Calculated properties

Formula  Symmetry  Case  Functional  Total (electronic + ionic) dielectric constant passed to AMSET  Effective PO phonon energy ħω_PO [meV]
BaSiP2  No. 15  -  phonons at Γ and the response to a field (r2SCAN+rVV10)  21.7  17
half-Heusler TaRhSn  -  -  phonons at Γ and the response to a field (r2SCAN)  26.7  31
CdInPS  No. 160  -  phonons at Γ and the response to a field (r2SCAN)  11.0  37
half-Heusler LiAlSi  -  -  phonons at Γ and the response to a field (r2SCAN)  16.6  52
CuAl5S8 thiospinel  -  -  phonons at Γ and the response to a field (r2SCAN)  10.6  56
IrTe6Cl3  No. 167  -  phonons at Γ and the response to a field (r2SCAN+rVV10)  27.5  18
Ga2SbP  No. 122  temperature: 300, bands: hse06, carriers: electrons, doping: 19  phonons at Γ and the response to a field (r2SCAN)  14.0  38
Cu2MgGeTe4  No. 121  temperature: 900, bands: hse06, carriers: holes, doping: 19  phonons at Γ and the response to a field (r2SCAN+rVV10)  13.9  28
MgGa2Te4  I-4  -  phonons at Γ and the response to a field (r2SCAN+rVV10)  10.3  25
Cu2BeSiTe4  No. 121  -  phonons at Γ and the response to a field (r2SCAN)  12.1  39
Ta2Pd3Se8  No. 55  -  phonons at Γ and the response to a field (r2SCAN)  13.7  15
BeTe  No. 216  -  phonons at Γ and the response to a field (r2SCAN+rVV10)  8.1  62
InSe3  No. 1  -  phonons at Γ and the response to a field (r2SCAN+rVV10)  12.1  13
Na2MgGeO4  No. 7  -  phonons at Γ and the response to a field (r2SCAN)  5.4  63
NaSb  No. 14  -  phonons at Γ and the response to a field (r2SCAN)  15.3  17
Na4ZnP2  R-3m  -  phonons at Γ and the response to a field (r2SCAN+rVV10)  8.4  30
InGeSe3  No. 162  -  phonons at Γ and the response to a field (r2SCAN+rVV10)  13.8  22
MoTe2  No. 160  -  phonons at Γ and the response to a field (r2SCAN+rVV10)  16.6  32
MgZn3O4  No. 8  -  phonons at Γ and the response to a field (r2SCAN)  8.0  73
K2ZnO2  No. 72  -  phonons at Γ and the response to a field (r2SCAN)  11.8  42
Ca5In2Sb6  No. 55  -  phonons at Γ and the response to a field (r2SCAN+rVV10)  19.6  22
SrTiN2  P4/nmm  -  phonons at Γ and the response to a field (r2SCAN)  25.2  60
CaBi2Se4  No. 166  temperature: 900, bands: hse06, carriers: electrons, doping: 19  phonons at Γ and the response to a field (r2SCAN+rVV10)  33.3  21
ScSb3Te6  No. 166  -  phonons at Γ and the response to a field (r2SCAN+rVV10)  55.0  16